Computed values

gas-phase reaction TaCl5 + NH3 → TaCl4(NH2) + HCl
functional: ωB97M-V//PBE0-D3(BJ)
remark: not checked against measurements
reaction enthalpy at 298 K: 11.5 kJ/mol
Gibbs energy of reaction at 298 K and 1 bar: 11 kJ/mol
Gibbs energy of reaction at 500 K and 1 bar: 10 kJ/mol
Gibbs energy of reaction at 700 K and 1 bar: 8 kJ/mol

the gas-phase reaction MoO2Br2 + NH3 → MoO2Br(NH2) + HBr
functional: r2SCAN-D4//PBE0-D3(BJ)
remark: not checked against measurements
reaction enthalpy at 298 K: 51.4 kJ/mol

gas-phase reaction Hf(CH3O)(MeCp)2(CH3) + SiH3NHSiH3 → Hf(N(SiH3)2)(CH3O)(MeCp)(CH3) + MeCpH, second reactant: a molecular model of an imide bridge; surface modeled: silicon nitride; MeCpH: 1-methylcyclopentadiene
functional: PBE0-D3(BJ)//ωB97X-D3(BJ)
remark: not checked against measurements
reaction enthalpy at 298 K: 37.7 kJ/mol

the gas-phase reaction MoCl5 + HF → MoFCl4 + HCl
functional: ωB97M(2)//PBE0-D3(BJ)
remark: not checked against measurements
reaction enthalpy at 298 K: -8.9 kJ/mol

ligand redistribution SiHCl₃(g) + SiH₂Cl₂(g) → SiCl₄(g) + SiH₃Cl(g)
functional: r2SCAN-D4//ωB97X-D3(BJ)
remark: not checked against measurements
reaction enthalpy at 298 K: 6.8 kJ/mol

ligand redistribution WOCl₄(g) + Si₂H₆(g) → WH(O)Cl₃(g) + SiH₃SiH₂Cl(g)
functional: r2SCAN-D4//ωB97X-D3(BJ)
remark: not checked against measurements
reaction enthalpy at 298 K: 1.6 kJ/mol

gas-phase reaction Ta((CH3)3CN)(N(CH3)2)3 → TaH((CH3)3CN)(N(CH3)2)2 + CH3NCH2
functional: RPBE//PBE0-D3(BJ)
remark: not checked against measurements
reaction enthalpy at 298 K: 131.2 kJ/mol

ligand redistribution Al(CH₃)₂Cl(g) + SiCl₄(g) → Al(CH₃)Cl₂(g) + SiCl₃CH₃(g)
functional: CCSD(T)//ωB97X-D3(BJ)
remark: not checked against measurements
reaction enthalpy at 298 K: -89.0 kJ/mol